Simulation summary

DFT-r2SCAN predicts that SrCa(O2)2 [C2] has a shear elastic modulus of 39.3 GPa, a Young's modulus of 102 GPa, a Poisson's ratio ν of 0.30, a mass density of 3.83 g cm⁻³, a B of 83.8 GPa and a universal anisotropy index (5G_V/GR + KV/KR − 6) of 0.35. DFT-r2SCAN gives hexagonal Co3Si [P6_3/mmc, No. 194] a shear elastic modulus of 78.2 GPa, a Young's modulus of 209 GPa, a Poisson's ratio ν of 0.34, a mass density of 8.03 g cm⁻³, a B of 216 GPa and a universal anisotropy index (5G_V/GR + KV/KR − 6) of 0.90. DFT-r2SCAN gives monoclinic LaNbP2O12S [Cc, No. 9] a shear elastic modulus of 25.5 GPa, a Young's modulus of 67.2 GPa, a Poisson's ratio ν of 0.32, a mass density of 3.19 g cm⁻³, a B of 61.9 GPa and a universal anisotropy index (5G_V/GR + KV/KR − 6) of 3.8. DFT-r2SCAN predicts that tetragonal Zr2HfSb2 [P4/mbm, No. 127] has a shear elastic modulus of 50.3 GPa, a Young's modulus of 132 GPa, a Poisson's ratio ν of 0.31, a mass density of 8.93 g cm⁻³, a B of 115 GPa and a universal anisotropy index (5G_V/GR + KV/KR − 6) of 1.0. DFT-r2SCAN predicts that orthorhombic Al6Ru5Ni [Immm, No. 71] has a shear elastic modulus of 114 GPa, a Young's modulus of 290 GPa, a Poisson's ratio ν of 0.27, a mass density of 7.70 g cm⁻³, a B of 212 GPa and a universal anisotropy index (5G_V/GR + KV/KR − 6) of 0.16. DFT-r2SCAN gives hexagonal Sn3Cu10 [P6_3/m, No. 176] a shear elastic modulus of 49.4 GPa, a Young's modulus of 131 GPa, a Poisson's ratio ν of 0.33, a mass density of 9.13 g cm⁻³, a B of 129 GPa and a universal anisotropy index (5G_V/GR + KV/KR − 6) of 0.13. Measurements on Sn3Cu10 (ζ-bronze, P63) find a density of 8.95 g/cm³ (directly measured density). DFT-r2SCAN predicts that wurtz-stannite FeCu2SiS4 has a shear elastic modulus of 34.1 GPa, a Young's modulus of 90.2 GPa, a Poisson's ratio ν of 0.32, a mass density of 3.94 g cm⁻³, a B of 84.9 GPa and a universal anisotropy index (5G_V/GR + KV/KR − 6) of 0.26. As measured, it has a density of 3.85 g/cm³ (orthorhombic, calculated from X-ray cell). r²SCAN+rVV10 gives monoclinic Sr2SiSe4 [P2_1/m, No. 11] a shear elastic modulus of 16.7 GPa, a Young's modulus of 43.5 GPa, a Poisson's ratio ν of 0.30, a mass density of 4.48 g cm⁻³, a B of 35.8 GPa and a universal anisotropy index (5G_V/GR + KV/KR − 6) of 1.6. DFT-r2SCAN gives monoclinic PdNa2P2O7 [C2/c, No. 15] a shear elastic modulus of 26.4 GPa, a Young's modulus of 66.9 GPa, a Poisson's ratio ν of 0.27, a mass density of 3.50 g cm⁻³, a B of 45.0 GPa and a universal anisotropy index (5G_V/GR + KV/KR − 6) of 1.6. DFT-r2SCAN predicts that YRhSi [Pnma] has a shear elastic modulus of 66.4 GPa, a Young's modulus of 170 GPa, a Poisson's ratio ν of 0.28, a mass density of 6.77 g cm⁻³, a B of 130 GPa and a universal anisotropy index (5G_V/GR + KV/KR − 6) of 0.75. DFT-r2SCAN gives orthorhombic Ag4Sc3Ge2Si2 [Immm, No. 71] a shear elastic modulus of 54.4 GPa, a Young's modulus of 139 GPa, a Poisson's ratio ν of 0.28, a mass density of 6.45 g cm⁻³, a B of 106 GPa and a universal anisotropy index (5G_V/GR + KV/KR − 6) of 0.16. DFT-r2SCAN predicts that orthorhombic GaTaO4 (gallium orthotantalate) [Pbcn, No. 60] has a shear elastic modulus of 125 GPa, a Young's modulus of 321 GPa, a Poisson's ratio ν of 0.29, a mass density of 8.26 g cm⁻³, a B of 252 GPa and a universal anisotropy index (5G_V/GR + KV/KR − 6) of 0.33. DFT-r2SCAN predicts that orthorhombic IrCoFeV [Pmmm, No. 47] has a shear elastic modulus of 110 GPa, a Young's modulus of 279 GPa, a Poisson's ratio ν of 0.27, a mass density of 11.9 g cm⁻³, a B of 206 GPa and a universal anisotropy index (5G_V/GR + KV/KR − 6) of 1.2. DFT-r2SCAN predicts that Mg2NF [I41/amd] has a shear elastic modulus of 78.7 GPa, a Young's modulus of 192 GPa, a Poisson's ratio ν of 0.22, a mass density of 3.10 g cm⁻³, a B of 106 GPa and a universal anisotropy index (5G_V/GR + KV/KR − 6) of 0.82. Measurements on it find a density of 3.07 g/cm³ (tetragonal, X-ray density, powder X-ray diffraction). r²SCAN+rVV10 gives triclinic C10H14N2O4S [P-1, No. 2] a shear elastic modulus of 4.3 GPa, a Young's modulus of 11.2 GPa, a Poisson's ratio ν of 0.32, a mass density of 1.45 g cm⁻³, a B of 8.5 GPa and a universal anisotropy index (5G_V/GR + KV/KR − 6) of 11. DFT-r2SCAN gives D019 WIr3 [P63/mmc] a shear elastic modulus of 209 GPa, a Young's modulus of 531 GPa, a Poisson's ratio ν of 0.27, a mass density of 21.9 g cm⁻³, a B of 382 GPa and a universal anisotropy index (5G_V/GR + KV/KR − 6) of 0.09.